Q: What does DFT (PBEsol) give for RbTlSc2Se4 (P-6m2)?
A: The bulk modulus B is 46 GPa.

Task: estimate the DFT (PBEsol) result for Cu2CdSnTe4 (Aem2, orthorhombic) (remark: doubtful: it relaxed to a cell whose proportions differ from the given one's by over 8%).
Answer: bulk modulus B 49 GPa

Task: estimate the MACE-MPA-0 (machine-learned potential) result for Co4Ni3Cu (P2/m, monoclinic).
Answer: bulk modulus B 207 GPa

Task: estimate the MACE-MPA-0 (machine-learned potential) result for ScHf3C2Se2 (P3m1, trigonal).
Answer: bulk modulus B 157 GPa

Q: What does PET-OMat-S (machine-learned potential) give for In4PAsSb2 (C2)?
A: The bulk modulus B is 44 GPa.

Q: What does PET-OMat-S (machine-learned potential) give for Ni2AgCu4 (Imm2, orthorhombic)?
A: The bulk modulus B is 148 GPa.

Q: What does DFT (PBEsol) give for FeCo7 (P-6m2, hexagonal)?
A: The bulk modulus B is 235 GPa.

Task: estimate the MEAM (force field) result for Cr5Co (Cmmm).
Answer: bulk modulus B 188 GPa

Task: estimate the SevenNet-l3i5 (machine-learned potential) result for CaBiF6 (P-3, trigonal) (remark: doubtful).
Answer: bulk modulus B 38 GPa

Task: estimate the r2SCAN meta-GGA result for La2Zr2S7 (Fd-3m).
Answer: bulk modulus B 80 GPa

Q: What does r2SCAN meta-GGA give for MnNi6Cu (P4/mmm, tetragonal)?
A: The bulk modulus B is 196 GPa.

Task: estimate the PET-OMat-S (machine-learned potential) result for SnPt2SeS2 (C2/m, monoclinic).
Answer: bulk modulus B 57 GPa